RPBE gives a (0 0 1)-oriented surface of La2PbBi in I41/amd (remark: on the La side of (001), next to La and Pb, at a higher saddle than the lowest, with the bond at 2.10 Å) a transition-state energy for splitting N2 in RPBE of 1.14 eV.